| crystal | space group | method | remark | result |
|---|---|---|---|---|
| CsLaSe3Sn | #11 | r2SCAN+rVV10 shifted to the HSE06 gap | - | theoretical offset of the absorption onset above the band gap 0.11 eV; photon energy at which the direct absorption coefficient reaches 10 μm⁻¹ 2.30 eV; 589 nm absorption coefficient due to k-conserving transitions 2.2 per μm; ideal solar conversion efficiency of a 0.5 micron thick PV cell without phonon-assisted absorption 26.9 % |
| K3TlMn2Br8 | P-3m1 | r2SCAN+U+rVV10 | - | in-plane (ab) hole effective mass 3.2 mₑ; c-axis hole effective mass 22 mₑ |
| Pt6Zn5Ge | Immm | r²SCAN | - | unscreened free-carrier plasma energy ħω_p 6.75 eV; lowest bare plasma energy over all polarisations 5.34 eV; lowest volume plasmon energy Ep 18.45 eV; −ε′/ε″ (633 nm) 0.62; solar absorptivity of the opaque material 32 %; light transmittance τv of a 10 nm layer 39 % |
| Co2Pd | #139 | r²SCAN | - | ⟨V_Bader⟩(Co) 11.0 Å3; ⟨V_Bader⟩(Pd) 15.0 Å3 |
| AsGe3Te4 | #44 | r2SCAN+rVV10 | - | formation enthalpy 0.03 eV per atom |
| CsMnNaS3 | #63 | r2SCAN+rVV10 | - | ⟨V_Bader⟩(Cs) 36.5 Å3; ⟨V_Bader⟩(Na) 9.4 Å3; ⟨V_Bader⟩(Mn) 10.2 Å3; ⟨V_Bader⟩(S) 31.3 Å3 |
| BaFSnTe2 | #129 | r2SCAN+rVV10 | - | principal component of the electric field gradient at the fluorine site 0.19 ×10²¹ V/m²; η of the EFG at F 0.00 |
| AlAu2Ca2In3 | #8 | r²SCAN | - | stiffness coefficient c44 57.2 GPa; stiffness coefficient c55 44.2 GPa; stiffness coefficient c66 31.0 GPa; stiffness coefficient c15 -1.6 GPa; stiffness coefficient c25 1.7 GPa; stiffness coefficient c35 1.2 GPa |
| Eu2NiO5Ra | #71 | r2SCAN+U | - | DOS effective mass md* of the conduction band 16 mₑ; effective density of states in the conduction band at room temperature 1.5e+21 cm⁻³; spacing of the two lowest conduction bands in the spin channel of the CBM 0.00 eV; hole effective mass 1.8 mₑ; density of states effective mass of holes 2.1 mₑ; Nv at room temperature 7.5e+19 cm⁻³ |
| CdAl4Sb4S | R3m | HSE | - | theoretical minimum direct energy gap 1.35 eV; theoretical Eg^SOC 1.13 eV; theoretical direct band gap with SOC 1.13 eV |
| MoNi5 | #189 | r²SCAN | metallic, and in good metals electrons carry most of the heat | B/G 3.07; longitudinal speed of sound 6.00 km/s; speed of sound (transverse waves) 2.86 km/s; average acoustic velocity 3.22 km/s; Debye temperature θD 428 K; minimum lattice thermal conductivity κ_min 1.3 W/m·K |
| ZrPd3Au2 | Cmmm | r²SCAN | metallic, and in good metals electrons carry most of the heat | B/G 2.69; longitudinal speed of sound 4.35 km/s; speed of sound (transverse waves) 2.17 km/s; average acoustic velocity 2.43 km/s; Debye temperature θD 284 K; minimum lattice thermal conductivity κ_min 0.74 W/m·K |
| I2LaNpO2 | #99 | r2SCAN+rVV10 | - | theoretical minimum direct energy gap 1.37 eV; theoretical Eg^SOC 1.21 eV |
| Ca2Ga3Sr | #65 | r²SCAN | - | 400–700 nm absorption cross section per volume of a sphere in water in the small-particle limit 25 μm²/μm³; 700–1350 nm absorption cross section per volume of a sphere in water in the small-particle limit 5.5 μm²/μm³ |
| CaLa2PdO6 | P21/c | HSE | - | theoretical bandgap energy 3.63 eV |
| LaNi2SbSn | #129 | r²SCAN | - | interband imaginary permittivity ε″ at 3 eV 10; interband imaginary permittivity ε″ at 5 eV 8.7 |